Simulation summary

1. Li2LaInO4 (No. 121): MACE-MPA-0 (machine-learned potential) compression modulus 84 GPa